Simulation summary

## amorphous InGaZnO4 of low density (4.75 g/cm³), O atom (neighbours Zn at 1.92 Å (which has 4 O), In at 2.01 Å (5 O), In at 2.19 Å (2 O); 3.15 Å from the defect) at an O vacancy holding one H (charge -1; as H on metal; the missing O was bonded to 2 In and 1 Ga; nearest metals Ga at 1.9 Å, In at 2.0 Å, In at 3.1 Å, Zn at 3.1 Å and In at 3.8 Å)
HSE06 on r2SCAN geometries results
remark: such values missed their lab check; a learned potential made the glass; it may ionize in a larger cell; metals trap two of the electrons, and in HSE06 such forms are almost never as stable as charge +1
oxygen-17 quadrupolar coupling C_Q: 4.92 MHz
asymmetry ηQ of the quadrupole coupling tensor: 0.70

## a-In–Ga–Zn–O with cation ratio In:Ga:Zn = 10:1:1, O atom (bonded to 4 In at 2.21 to 2.30 Å), defect-free, quenched sample 4
r²SCAN results
remark: such values missed their lab check; a learned potential made the glass; the sign means little, as η is near 1
oxygen-17 quadrupolar coupling C_Q: 1.41 MHz
asymmetry ηQ of the quadrupole coupling tensor: 0.92

## amorphous In-Ga-Zn oxide (In:Ga:Zn = 3:1:1), O atom (of a hydroxyl; neighbours Zn at 2.12 Å (which has 4 O), In at 2.22 Å (6 O), In at 2.23 Å (5 O); H at 0.975 Å; 0.97 Å from the defect) at interstitial H (charge +1; as a hydroxyl; nearest metals In at 2.5 Å, Zn at 2.6 Å, In at 2.8 Å, In at 2.8 Å and Zn at 2.8 Å)
r²SCAN results
remark: such values missed their lab check; a learned potential made the glass; includes a lasting rearrangement of the glass
oxygen-17 quadrupolar coupling C_Q: -5.98 MHz
asymmetry ηQ of the quadrupole coupling tensor: 0.22

## a-In–Ga–Zn–O with cation ratio In:Ga:Zn = 3:1:2, O atom (bonded to 2 In and 2 Zn at 1.93 to 2.19 Å), defect-free, quenched sample 2
r2SCAN with semicore states results
remark: such values missed their lab check; a learned potential made the glass
oxygen-17 quadrupolar coupling C_Q: -2.10 MHz

## amorphous In-Ga-O with In:Ga = 2:1, O atom (bonded to 3 In and 1 Ga; 3.28 Å from the defect) at interstitial H (charge -1; as a hydroxyl; nearest metals Ga at 2.4 Å, In at 2.5 Å, Ga at 2.6 Å, In at 2.6 Å and In at 2.7 Å)
r²SCAN results
remark: such values missed their lab check; a learned potential made the glass; metals trap two of the electrons, and in HSE06 such forms are almost never as stable as charge +1
oxygen-17 quadrupolar coupling C_Q: -3.80 MHz
asymmetry ηQ of the quadrupole coupling tensor: 0.74

## a-In–Ga–Zn–O with cation ratio In:Ga:Zn = 2:1:1, O atom (bonded to 1 Ga and 3 Zn; 3.48 Å from the defect) at an O vacancy (charge +2; the missing O was bonded to 3 In and 1 Zn; nearest metals In at 2.1 Å, In at 2.4 Å, Zn at 2.5 Å, In at 2.8 Å and Zn at 3.1 Å)
HSE06 on r2SCAN geometries results
remark: such values missed their lab check; a learned potential made the glass; includes a lasting rearrangement of the glass
oxygen-17 quadrupolar coupling C_Q: 3.48 MHz

## a-In–Ga–Zn–O with cation ratio In:Ga:Zn = 1:1:2, O atom (bonded to 1 In and 3 Zn; 3.88 Å from the defect) at interstitial H (charge +1; as a hydroxyl; nearest metals Zn at 2.6 Å, In at 2.6 Å, In at 2.8 Å, Zn at 2.8 Å and Ga at 3.0 Å)
LAK on r2SCAN geometries results
remark: such values missed their lab check; a learned potential made the glass
oxygen-17 quadrupolar coupling C_Q: -1.43 MHz

## a-In–Ga–Zn–O with cation ratio In:Ga:Zn = 5:1:3, O atom (bonded to 2 In and 2 Zn; 3.15 Å from the defect) at an O vacancy (charge 0; the missing O was bonded to 3 In; nearest metals In at 2.0 Å, Zn at 2.2 Å, In at 2.4 Å, In at 2.5 Å and In at 2.9 Å)
r²SCAN results
remark: such values missed their lab check; a learned potential made the glass; the structure isn't a minimum in HSE06; it may ionize in a larger cell
oxygen-17 quadrupolar coupling C_Q: 3.08 MHz
asymmetry ηQ of the quadrupole coupling tensor: 0.34

## a-In–Ga–Zn–O with cation ratio In:Ga:Zn = 2:1:2, O atom (bonded to 2 Ga and 1 Zn; 3.02 Å from the defect) at an O vacancy holding two H (charge 0; as two H on metals; the missing O was bonded to 1 In, 1 Ga and 2 Zn; nearest metals Zn at 2.0 Å, Zn at 2.0 Å, Ga at 2.5 Å, In at 2.8 Å and Zn at 3.1 Å)
r²SCAN results
remark: such values missed their lab check; a learned potential made the glass; includes a lasting rearrangement of the glass
oxygen-17 quadrupolar coupling C_Q: 5.80 MHz
asymmetry ηQ of the quadrupole coupling tensor: 0.37

## amorphous In-Ga-Zn oxide (In:Ga:Zn = 1:3:2), O atom (bonded to 2 Ga and 1 Zn at 1.81 to 2.02 Å), defect-free, quenched sample 4
HSE06 on r2SCAN geometries results
remark: such values missed their lab check; a learned potential made the glass
oxygen-17 quadrupolar coupling C_Q: 5.80 MHz

## amorphous In-Ga-O with In:Ga = 1:5, O atom (bonded to 1 In and 3 Ga at 1.91 to 2.33 Å), defect-free, quenched sample 1
LAK on r2SCAN geometries results
remark: such values missed their lab check; a learned potential made the glass
oxygen-17 quadrupolar coupling C_Q: -1.92 MHz

## amorphous In-Ga oxide (In:Ga = 1:1), O atom (bonded to 1 In and 2 Ga; to 2 In and 2 Ga without the defect; 2.45 Å from the defect) at an O vacancy holding two H (charge +2; as one H on metal and a hydroxyl; the missing O was bonded to 1 In and 2 Ga; nearest metals In at 2.0 Å, Ga at 2.2 Å, Ga at 2.2 Å, Ga at 3.2 Å and In at 3.3 Å)
HSE06 on r2SCAN geometries results
remark: such values missed their lab check; a learned potential made the glass; the structure isn't a minimum in HSE06
oxygen-17 quadrupolar coupling C_Q: 4.08 MHz

## non-crystalline In2O3, O atom (bonded to 4 In at 2.08 to 2.39 Å), defect-free, quenched sample 1
HSE06 on r2SCAN geometries results
remark: such values missed their lab check; a learned potential made the glass
oxygen-17 quadrupolar coupling C_Q: 2.08 MHz

## a-In–Ga–Zn–O with cation ratio In:Ga:Zn = 1:1:4, O atom (bonded to 1 In and 3 Zn; 3.62 Å from the defect) at interstitial H (charge -1; as a hydroxyl; nearest metals Ga at 2.5 Å, Zn at 2.7 Å, In at 2.8 Å, Ga at 3.4 Å and Zn at 3.6 Å)
LAK on r2SCAN geometries results
remark: such values missed their lab check; a learned potential made the glass; metals trap two of the electrons, and in HSE06 such forms are almost never as stable as charge +1; includes a lasting rearrangement of the glass
oxygen-17 quadrupolar coupling C_Q: 2.16 MHz

## amorphous Ga-Zn-O with Ga:Zn = 1:2, O atom (bonded to 1 Ga and 2 Zn; 3.32 Å from the defect) at an O vacancy (charge +2; the missing O was bonded to 4 Zn; nearest metals Zn at 2.2 Å, Zn at 2.6 Å, Zn at 3.0 Å, Ga at 3.1 Å and Zn at 3.2 Å)
HSE06 on r2SCAN geometries results
remark: such values missed their lab check; a learned potential made the glass
oxygen-17 quadrupolar coupling C_Q: 4.44 MHz

## amorphous Ga-Zn-O with Ga:Zn = 5:1, O atom (bonded to 2 Ga and 1 Zn; 3.64 Å from the defect) at an O vacancy (charge +2; the missing O was bonded to 3 Ga and 1 Zn; nearest metals Ga at 1.9 Å, Zn at 2.4 Å, Ga at 2.4 Å, Ga at 2.5 Å and Ga at 3.2 Å)
r²SCAN results
remark: such values missed their lab check; a learned potential made the glass
oxygen-17 quadrupolar coupling C_Q: 3.71 MHz
asymmetry ηQ of the quadrupole coupling tensor: 0.73